{"formula": "NaCl-type strontium oxide", "case": "at 20 GPa", "xc": "r²SCAN", "lattice parameter along the a axis [angstrom]": 4.915, "crystallographic density Dx [g/cm³]": 5.798, "mean nearest-neighbour (NN) spacing [angstrom]": 2.457, "min. O–1NN distance [angstrom]": 2.457, "maximum distance from O to its first-shell neighbors [angstrom]": 2.457, "relative change in volume ΔV/V0 [%]": -14.07, "experiment": "SrO (Fm-3m) at ambient pressure: density 4.9 g/cm³; SrO (cubic, Fm-3m) at ambient pressure: a = 5.16 Å"}
{"formula": "rhombohedral GaAlO₃", "sg": "No. 160", "case": "-1% [11̄00] uniaxial strain", "xc": "PBE+D3(BJ)", "lattice parameter along the a axis [angstrom]": 2.999, "lattice parameter c [angstrom]": 19.86, "crystallographic density Dx [g/cm³]": 4.629, "mean nearest-neighbour (NN) spacing [angstrom]": 1.853, "min. Ga–1NN distance [angstrom]": 1.837, "maximum distance from Ga to its first-shell neighbors [angstrom]": 1.839}